Simulation summary

copper dioxide in C2/c by r²SCAN+U => net moment 0.00 μB per atom
Cu2IrO4 in P-1 by r²SCAN => net moment 0.00 μB per atom
V3NiSb5 in P-1 by r²SCAN+rVV10 => net moment 0.00 μB per atom
CoO6RuSr2 in C2/m by r²SCAN+U => net moment 0.00 μB per atom
Na4CuNi2MnF12 in Cc by r²SCAN => net moment 0.00 μB per atom
MoNi2O6 in P-31m by r²SCAN+U => net moment 0.22 μB per atom
B3Zr in P6/mmm by r²SCAN => net moment 0.00 μB per atom
AlPO4 in P42/mnm by r²SCAN => net moment 0.00 μB per atom
CuIr2Ni in P4mm by r²SCAN (remark: the magnetic order is undecided) => net moment 0.13 μB per atom
LaYCrO6 in P4/nmm by r²SCAN => net moment 0.00 μB per atom
Be2Cu3O5 in P-4m2 by r²SCAN+U => net moment 0.00 μB per atom
MgSe4V2 in C2/m by r²SCAN+rVV10 => net moment 0.57 μB per atom
CuO2Pb in Imma by r²SCAN => net moment 0.00 μB per atom
S3Sb3Se in P-1 by r²SCAN+rVV10 => net moment 0.00 μB per atom
O2SiZn in P-6m2 by r²SCAN => net moment 0.00 μB per atom
Fe2MgSr in Cmcm by r²SCAN (remark: the magnetic order is undecided) => net moment 0.00 μB per atom
Ba2InF7 in Pnma by r²SCAN => net moment 0.00 μB per atom
CuO6Sc2Te in Pbca by r²SCAN+rVV10 => net moment 0.00 μB per atom
Fe9Ge4Mn4Nb4Os3 in R3 by r²SCAN+rVV10 => net moment 1.35 μB per atom
RhS4V in P21/c by r²SCAN+rVV10 => net moment 0.00 μB per atom
S5Y3 in P63/mmc by r²SCAN+rVV10 (remark: the magnetic order is undecided) => net moment 0.10 μB per atom
Al4Bi4Sc in P1 by r²SCAN+rVV10 => net moment 0.00 μB per atom
CNiV in P4/nmm by r²SCAN => net moment 0.00 μB per atom
AuGeSr in I41md by r²SCAN => net moment 0.00 μB per atom